Calculated properties

Q: What does r2SCAN + Landauer transport give for an asymmetric GB with boundary planes (-1 -5 7) and (1 -7 5) and misorientation angle 30° in C54-structured TiSi2 (with a the shortest axis and c the longest) (remark: this method missed its lab check on pure metals' clean boundaries)?
A: The resistance-area product is 2.03 fΩ m², the 1 − T̄ for electrons incident from the (-1 -5 7) grain (T̄ = mean transmission probability) is 55.3 %, the 1 − T̄ for electrons incident from the (1 -7 5) grain (T̄ = mean transmission probability) is 55.5 % and the Landauer conductance per unit area is 0.2721 ×10¹⁵ S/m².

Task: estimate the LAK + Landauer transport result for the D513 Ni2Al3(11-20) / 4 atomic planes of hcp Ru(0001) / D513 Ni2Al3(11-20) junction (listed from the bottom up, matched at 2:11:2 surface cells, strained by up to 3%, each crystal's close-packed rows turned from the last one's by 2° then 2°) (remark: the same calculation in r2SCAN missed its lab check on sharp joins of pure metals; an idealized interface).
Answer: resistance-area product 3.26 fΩ m², electron reflection coefficient R (mean) 64.0 % and Landauer conductance per unit area 0.1962 ×10¹⁵ S/m²

Task: estimate the PBEsol + Landauer transport result for the Σ17 (223)[1-10] symmetric tilt grain boundary in CsCl-type RhAl (remark: the same calculation in r2SCAN missed its lab check on pure metals' clean boundaries).
Answer: resistance-area product 2.95 fΩ m², electron reflection coefficient R (mean) 56.0 % and Landauer conductance per unit area 0.1900 ×10¹⁵ S/m²

Task: estimate the r2SCAN + Landauer transport result for the Σ57 (774)[1-10] symmetric tilt grain boundary in bcc Nb (remark: this method missed its lab check; may not be converged).
Answer: resistance-area product 0.549 fΩ m², electron reflection coefficient R (mean) 50.6 % and Landauer conductance per unit area 0.9226 ×10¹⁵ S/m²